Simulation summary

We ran r2SCAN on CuY$_2$S [Cmcm] and found that its density is 5.27 g/cm3, its energy above the convex hull of competing phases is -13 meV atom⁻¹, its atomization energy per atom is 5.05 eV per atom and its N(E$_F$) is 0.50 per eV per atom.